Calculated properties

* NiPS4 in P-1: r2SCAN+rVV10 C45 -11.8 GPa, C46 -12.0 GPa, C56 4.3 GPa
* Ir11Zn6B6 in Pmmm: DFT-r2SCAN R at λ = 450 nm 43 %, R at λ = 550 nm 48 %, R at λ = 633 nm 49 %, R at λ = 650 nm 49 %
* ScNiCuAl in F-43m: DFT-r2SCAN interband part of Im ε(ω) at a photon energy of 3 eV 8.4, interband part of Im ε(ω) at a photon energy of 5 eV 9.9
* Mg3FePt12 in P4/mmm: DFT-r2SCAN calculated SOC-corrected band gap 0.00 eV